DFT results

[ωB97M-V/SMD//B3LYP-D4] reaction of the SiGe model cluster SiH(GeH3)2-GeH3 with HF2⁻ and NH4⁺ in water that breaks the Si–Ge bond, with 3 extra water molecules treated explicitly, 1 mol L⁻¹ preassembled etchant, via an associative pathway (remark: this method missed its lab check; the change with temperature is unreliable; ωB97M-V's barriers for Ge and SiGe are far above those from measured etch rates): effective activation Gibbs energy at 80 °C (maximum rise above the lowest preceding minimum, reactants included) = 106.1 kJ/mol, log10 of the Eyring rate constant per bond (s⁻¹) at 80 °C and 1 M preassociated etchant = -2.8
[ωB97M-V/SMD//B3LYP-D4] Ge–F bond-breaking reaction of Ge(OH)3-F with HF in water, associative pathway, 3 additional explicit waters, etchant concentration 1 mol/L (remark: this method missed its lab check; the change with temperature is unreliable): effective activation Gibbs energy at 80 °C (maximum rise above the lowest preceding minimum, reactants included) = 36.2 kJ/mol, base-10 logarithm of the per-bond Eyring rate in s⁻¹ at 80 °C and an etchant concentration of 1 mol L⁻¹ = 7.5
[ωB97M-V/SMD//B3LYP-D4] aqueous reaction SnF3-OSi(OH)3 + HCl (Sn–O cleavage, Sn silicate cluster model), explicit solvation by 3 extra waters, 1 molar etchant in preassociated form, bond from metal to entering group formed first (remark: this method missed its lab check; the change with temperature is unreliable; the metal has fewer neighbors than in many solids, so may react far more easily than its film; the metal may hold too few waters; ωB97M-V's barriers on metals are below measured ones; forms with a further bridge, which can be much lower, were left out): effective activation Gibbs energy at 80 °C (maximum rise above the lowest preceding minimum, reactants included) = 41.7 kJ/mol, log10 of the Eyring rate constant per bond (s⁻¹) at 80 °C and 1 M preassociated etchant = 6.7
[ωB97M-V/SMD//B3LYP-D4] In(OH)2(H2O)-PH2 + H2O2 reaction in water (In–P bond oxidation, cluster model of InP), reactants plus 6 explicit H2O, etchant conc. 1 M, multistep oxidative route (remark: this method missed its lab check; the change with temperature is unreliable; probably too high, as this functional overestimates saddles with a long O-O bond; the metal has fewer neighbors than in many solids, so may react far more easily than its film; the metal may hold too few waters; ωB97M-V's barriers on metals are below measured ones): effective activation Gibbs energy at 80 °C (maximum rise above the lowest preceding minimum, reactants included) = 123.4 kJ/mol, base-10 logarithm of the per-bond Eyring rate in s⁻¹ at 80 °C and an etchant concentration of 1 mol L⁻¹ = -5.4
[ωB97M-V/SMD//B3LYP-D4] aqueous reaction SnF3-OSi(OH)3 + HF (Sn–O cleavage, Sn silicate cluster model), extra explicit waters: 3, etchant: 1 M, path: new group binds to the metal first (remark: this method missed its lab check; the change with temperature is unreliable; the metal has fewer neighbors than in many solids, so may react far more easily than its film; the metal may hold too few waters; ωB97M-V's barriers on metals are below measured ones; forms with a further bridge, which can be much lower, were left out): effective activation Gibbs energy at 80 °C (maximum rise above the lowest preceding minimum, reactants included) = 51.5 kJ/mol, base-10 logarithm of the per-bond Eyring rate in s⁻¹ at 80 °C and an etchant concentration of 1 mol L⁻¹ = 5.3
[ωB97M-V/SMD//B3LYP-D4] Si-O bond breaking by H2O, with assistance from NH3, in the water-solvated Si(OSiH3)3-OH cluster model of SiO2, associative pathway, 3 additional explicit waters, etchant concentration 1 mol/L (remark: this method missed its lab check; the change with temperature is unreliable): effective activation Gibbs energy at 80 °C (maximum rise above the lowest preceding minimum, reactants included) = 70.3 kJ/mol, base-10 logarithm of the per-bond Eyring rate in s⁻¹ at 80 °C and an etchant concentration of 1 mol L⁻¹ = 2.5
[ωB97M-V/SMD//B3LYP-D4] W-N cleavage by aqueous HF2⁻ etchant on surface-oxidized W nitride (surface cluster model WO2(OH)-NHWO2OH), extra explicit waters: 3, etchant: 1 M, path: new group binds to the metal first (remark: this method missed its lab check; the change with temperature is unreliable; the metal has fewer neighbors than in many solids, so may react far more easily than its film; the metal may hold too few waters; ωB97M-V's barriers on metals are below measured ones; forms with a further bridge, which can be much lower, were left out): effective activation Gibbs energy at 80 °C (maximum rise above the lowest preceding minimum, reactants included) = 32.3 kJ/mol, base-10 logarithm of the per-bond Eyring rate in s⁻¹ at 80 °C and an etchant concentration of 1 mol L⁻¹ = 8.1
[ωB97M-V/SMD//B3LYP-D4] the aqueous cleavage of the Si-Si bond of Si(SiH3)(OH)2-SiH3 (a cluster model of silicon) by water, 2 further explicit waters, in pure water, direct path with no adduct (remark: this method missed its lab check; the change with temperature is unreliable; a lower path may exist): effective activation Gibbs energy at 80 °C (maximum rise above the lowest preceding minimum, reactants included) = 104.7 kJ/mol, log10 of the per-bond transition state theory rate in s⁻¹ at 80 °C in pure H2O = -2.6, effective activation Gibbs energy at 160 °C (maximum rise above the lowest preceding minimum, reactants included) = 117.5 kJ/mol, log10 of the per-bond transition state theory rate in s⁻¹ at 160 °C in pure H2O = -1.2